Simulation summary

Q: What does r²SCAN+rVV10 with PBEsol's Born charges and ε∞ give for Ruddlesden-Popper Sr2TiO4 with 1 Ba for Sr in 4 formula units (stress-free, space group P4mm, the ideal Ruddlesden-Popper cell's axes a ≤ b, single domain at 0 K and fixed strain) (remark: this method missed its lab check)?
A: The mean static permittivity is 64.3, the static permittivity along a is 86.6, the static permittivity along b is 86.6 and the static permittivity along c is 19.7.

Q: What does DFT (PBEsol) give for germanium-doped monoclinic Hf0.5Zr0.5O2, S.G. P21/c, 3.12% cation-site doping, 1.56% of O sites vacant and uncompensated (fully relaxed, single Zr16Hf15GeO63 SQS) (remark: not checked against measurements)?
A: The mean static permittivity (at fixed strain) is 19.6, the mean optical permittivity is 5.19, the lowest principal static permittivity (at fixed strain) is 16.5, the middle principal static permittivity (at fixed strain) is 20.4 and the highest principal static permittivity (at fixed strain) is 21.9.

Task: estimate the DFT (r2SCAN) result for monoclinic ZrO2 (P21/c) missing 4.69% of its O atoms, with the resulting vacancies uncompensated (fully relaxed Zr32O61 supercell) (remark: not checked against measurements).
Answer: mean static permittivity (at fixed strain) 20.4, mean optical permittivity 5.73, lowest principal static permittivity (at fixed strain) 16.6, middle principal static permittivity (at fixed strain) 21.4 and highest principal static permittivity (at fixed strain) 23.2

Q: What does r²SCAN+rVV10 give for monoclinic P21/c HfO2 with 6.25% of the cation sites substituted by W and 3.12% left vacant for charge compensation (fully relaxed, single Hf29W2O64 SQS)?
A: The mean static permittivity (at fixed strain) is 18.1, the lowest principal static permittivity (at fixed strain) is 15.5, the middle principal static permittivity (at fixed strain) is 19.0 and the highest principal static permittivity (at fixed strain) is 19.8.

Q: What does DFT (r2SCAN) give for Mg-doped m-HfO2 (P21/c), 3.12 cat% Mg, with 1.56% compensating O vacancies (lattice-matched to the polar phase's (111) plane under -1% biaxial strain, own minimum-energy orientation, cation disorder from a single Hf31MgO63 SQS) (remark: not checked against measurements; the monoclinic phase is strongly distorted)?
A: The mean static permittivity (at fixed strain) is 22.1, the static permittivity normal to the film (at fixed strain, with its long axis at about 55° to the film's normal, its twofold axis at about 55° to the film's normal and the normal within its acute angle) is 19.7, the mean optical permittivity is 4.47, the lowest principal static permittivity (at fixed strain) is 15.0, the middle principal static permittivity (at fixed strain) is 21.0 and the highest principal static permittivity (at fixed strain) is 30.3.

Task: estimate the DFT (r2SCAN) result for tetragonal (P42/nmc) Hf0.5Zr0.5O2 with Sc on 6.25% of the cation sites and compensating vacancies on 1.56% of the O sites (stress-free, one quasi-random Hf15Zr15Sc2O63 cell) (remark: the same calculation in r2SCAN+rVV10 missed its lab check; functionals disagree widely).
Answer: mean static permittivity (at fixed strain) 81.7, lowest principal static permittivity (at fixed strain) 19.3, middle principal static permittivity (at fixed strain) 72.7 and highest principal static permittivity (at fixed strain) 153.2

Q: What does DFT (r2SCAN) give for Ti-doped t-ZrO2 (P42/nmc, 6.25% Ti on cation sites) (lattice-matched to the polar phase's (111) plane under +1% biaxial strain, own minimum-energy orientation, cation disorder from a single Zr30Ti2O64 SQS) (remark: the same calculation in r2SCAN+rVV10 missed its lab check; the tetragonal cell is distorted, and is tetragonal only on average)?
A: The mean static permittivity (at fixed strain) is 53.6, the static permittivity normal to the film (at fixed strain, with its fourfold axis at about 55° to the film's normal) is 41.4, the lowest principal static permittivity (at fixed strain) is 18.5, the middle principal static permittivity (at fixed strain) is 52.9 and the highest principal static permittivity (at fixed strain) is 89.5.

Q: What does r²SCAN+rVV10 with PBEsol's Born charges and ε∞ give for Ruddlesden-Popper Ca2ZrO4 ((001) film at +2% biaxial strain, space group Pbca, the ideal Ruddlesden-Popper cell's axes a ≤ b, single domain at 0 K and fixed strain) (remark: not checked against measurements)?
A: The mean static permittivity is 23.7, the static permittivity normal to the film is 13.8, the static permittivity along a is 28.6, the static permittivity along b is 28.6 and the static permittivity along c is 13.8.